Computed values

tetragonal BiOCl (space group P4/nmm), -1% uniaxial strain along [001]; PBE+D3(BJ); mean transverse strain ε_trans: 0.194 %
Ge2SbAsTe5 (space group P3m1), -1.6% uniaxial strain along [1-100]; rev-vdW-DF2; mean transverse strain ε_trans: 0.506 %
HgCdSTe (space group P3m1), +1% uniaxial strain along [0001]; PBE; mean transverse strain ε_trans: -0.294 %
NaLiTa2O6 (space group R32), +3% uniaxial strain along [1-100]; PBE; mean transverse strain ε_trans: -0.551 %
rhombohedral TiBaO3, +1.5% uniaxial strain along [0001]; PBEsol; mean transverse strain ε_trans: -0.169 %
1T-PtSe2 (space group P-3m1), -1% uniaxial strain along [1-100]; PBE+D3(BJ); mean transverse strain ε_trans: 0.391 %
PdSe (space group P63/mmc), -1% uniaxial strain along [0001]; r²SCAN; mean transverse strain ε_trans: 0.383 %
NiRhFe2 (space group P4/mmm), +1.5% uniaxial strain along [001]; PBE; mean transverse strain ε_trans: -0.540 %
8H-ZnS (space group P63mc), +4.5% uniaxial strain along [0001]; PBE; mean transverse strain ε_trans: -0.925 %
δ-MoN (space group P63mc), -1.5% uniaxial strain along [0001]; PBEsol; mean transverse strain ε_trans: 0.496 %
TiCrN2 (space group P4/mmm), -3% uniaxial strain along [001]; PBE; mean transverse strain ε_trans: 0.467 %
In2CO (space group R-3m), -2.4% uniaxial strain along [0001]; PBE; mean transverse strain ε_trans: 0.538 %
ordered Sc0.5Ga0.5N (space group R-3m), +0.75% uniaxial strain along [0001]; PBE; mean transverse strain ε_trans: -0.126 %
ZnZrP (space group P-62m), +1.2% uniaxial strain along [0001]; PBE; mean transverse strain ε_trans: -0.405 %
TiSn3S8 (space group R-3m), +2% uniaxial strain along [1-100]; r²SCAN; mean transverse strain ε_trans: -0.444 %
LiZnNbO4 (space group P4122), +1.6% uniaxial strain along [001]; PBEsol; mean transverse strain ε_trans: -0.560 %
TlFe3Te3 (space group P63/m), +2% uniaxial strain along [0001]; PBEsol; mean transverse strain ε_trans: -0.578 %
ordered Sn0.75Si0.25O2 (space group R-3), +1% uniaxial strain along [11-20]; r²SCAN; mean transverse strain ε_trans: -0.268 %
Mo2Ti2CN3 (space group P3m1), -0.5% uniaxial strain along [0001]; PBE; mean transverse strain ε_trans: 0.121 %
CdI2-type NiTe2, -2% uniaxial strain along [0001]; PBE+D3(BJ); mean transverse strain ε_trans: 0.543 %
Al2CuIr (space group P63mc), -2.4% uniaxial strain along [1-100]; PBEsol; mean transverse strain ε_trans: 0.737 %
ordered In1.5Al0.5O3 (space group R3), -0.8% uniaxial strain along [0001]; PBE; mean transverse strain ε_trans: 0.182 %
CuO (space group P42/mmc), +0.75% uniaxial strain along [001]; PBE; mean transverse strain ε_trans: -0.320 %
Zn3Cd3S5Se (space group P3m1), +3% uniaxial strain along [11-20]; PBEsol; mean transverse strain ε_trans: -1.007 %
TaNbCo6 (space group P-6m2), +1.2% uniaxial strain along [1-100]; PBEsol; mean transverse strain ε_trans: -0.317 %
GeSi14C (space group P3m1), -0.8% uniaxial strain along [11-20]; PBEsol; mean transverse strain ε_trans: 0.195 %
ordered Mg0.2Zn0.8O (space group P3m1), +3% uniaxial strain along [1-100]; PBEsol; mean transverse strain ε_trans: -1.106 %
GaB12C2 (space group R-3m), +1.2% uniaxial strain along [0001]; PBEsol; mean transverse strain ε_trans: -0.102 %
HfSeTe (space group P3m1), +1.5% uniaxial strain along [1-100]; PBE+D3(BJ); mean transverse strain ε_trans: -0.264 %
MoNbS3Se (space group P3m1), -1% uniaxial strain along [1-100]; PBE+D3(BJ); mean transverse strain ε_trans: 0.202 %
Nb2EuO6 (space group P4/mmm), -2% uniaxial strain along [001]; PBEsol; mean transverse strain ε_trans: 0.528 %
Ga4TeSe2S (space group R3m), -1.5% uniaxial strain along [11-20]; PBE+D3(BJ); mean transverse strain ε_trans: 0.354 %